rev-vdW-DF2//r2SCAN+rVV10 gives initially bare β-Si3N4(10-10), after adsorbing 13.6 H per nm² (1.32 nm² cell) (remark: a rebuilt layer, which a real surface needn't reach) a shift of the vacuum level from the unmodified surface (against the potential deep in the slab) of -1.68 eV.
RPBE//r2SCAN+rVV10 gives initially clean, siloxane-terminated α-quartz SiO2(0001) with 0.7 O/nm² replaced by Cl (2 Cl per O) (1.44 nm² cell) (remark: a rebuilt layer, which a real surface needn't reach) a shift of the vacuum level from the unmodified surface (against the potential deep in the slab) of 0.03 eV.
r2SCAN+rVV10 gives GaN(10-10), with one NH2 on each top Ga and one H on each top N, after replacing 6.1 NH2 per nm² by Br (0.99 nm² cell) a shift of the vacuum level from the unmodified surface (against the potential deep in the slab) of 2.16 eV.
r2SCAN+rVV10 predicts that Si(111)-(2×2) with adatoms and rest atoms and 2.0 HF nm⁻² adsorbed on the initially clean surface (1.53 nm² cell) (remark: a rebuilt layer, which a real surface needn't reach; this method missed its lab check on level shifts) has a shift of the vacuum level from the unmodified surface (against the potential deep in the slab) of 0.24 eV.
r2SCAN+rVV10 predicts that the dimer-reconstructed Ge(100)-(2×1) surface, each dimer atom capped by one H, after uptake of 3.1 HCl nm⁻² (1.28 nm² cell) (remark: a rebuilt layer, which a real surface needn't reach; this method missed its lab check on level shifts) has a shift of the vacuum level from the unmodified surface (against the potential deep in the slab) of 0.92 eV.
r2SCAN+rVV10 predicts that initially bare hexagonal La2O3(0001), after adsorbing 1.7 HBr per nm² (1.20 nm² cell) has a shift of the vacuum level from the unmodified surface (against the potential deep in the slab) of 0.58 eV.
r2SCAN+rVV10 predicts that HBr-treated amorphous Al2O3 (bare before treatment, 2.7 HBr/nm² adsorbed) (1.11 nm² cell) (remark: a rebuilt layer, which a real surface needn't reach; one patch of a glass that a learned potential made) has a shift of the vacuum level from the unmodified surface (against the potential deep in the slab) of 0.04 eV.
rev-vdW-DF2//r2SCAN+rVV10 gives AlN (10-10) slab with every top Al bonded to one F and every top N to one H, after 3.2 N/nm² were exchanged, each N for 3 F (0.93 nm² cell) (remark: a rebuilt layer, which a real surface needn't reach) a shift of the vacuum level from the unmodified surface (against the potential deep in the slab) of 0.92 eV.
RPBE//r2SCAN+rVV10 gives initially bare tetragonal SrTiO3(001), SrO-ended, after replacing 2.5 O per nm² by S (1.21 nm² cell) a shift of the vacuum level from the unmodified surface (against the potential deep in the slab) of 1.81 eV.
r2SCAN+rVV10 predicts that F-covered 4H-SiC(11-20) (bare starting surface, 18.6 F nm⁻²) (1.07 nm² cell) (remark: a rebuilt layer, which a real surface needn't reach; this method missed its lab check on level shifts) has a shift of the vacuum level from the unmodified surface (against the potential deep in the slab) of 1.58 eV.
RPBE//r2SCAN+rVV10 gives the hydroxylated bixbyite Y2O3(111) surface bearing 3.1 bridging OH/nm², after 0.5 OH/nm² were substituted by Br (1.94 nm² cell) a shift of the vacuum level from the unmodified surface (against the potential deep in the slab) of 0.39 eV.
HSE06//r2SCAN+rVV10 predicts that Si0.5Ge0.5(100)-(2×1), with one H on each dimer atom, after adsorbing 6.5 O per nm² (1.23 nm² cell) (remark: a rebuilt layer, which a real surface needn't reach; one random arrangement of the alloy; r2SCAN+rVV10 missed its lab check on level shifts) has a shift of the vacuum level from the unmodified surface (against the potential deep in the slab) of 0.19 eV.
RPBE//r2SCAN+rVV10 gives initially bare diamond(100), with symmetric dimers (2×1), after adsorbing 7.9 HCl per nm² (1.01 nm² cell) (remark: r2SCAN+rVV10 missed its lab check on level shifts; r2SCAN+rVV10's magnetism here may be an artefact) a shift of the vacuum level from the unmodified surface (against the potential deep in the slab) of -0.46 eV.
r2SCAN+rVV10 predicts that SnO2(110) (rutile, initially clean) following 1:2 O-to-F exchange of 0.8 O/nm² (1.29 nm² cell) (remark: sensitive to the slab's thickness) has a shift of the vacuum level from the unmodified surface (against the potential deep in the slab) of 0.29 eV.
RPBE//r2SCAN+rVV10 predicts that hydroxylated monoclinic ZrO2(001), with 7.5 bridging OH per nm², after replacing 0.9 OH per nm² by Br (1.07 nm² cell) has a shift of the vacuum level from the unmodified surface (against the potential deep in the slab) of 0.39 eV.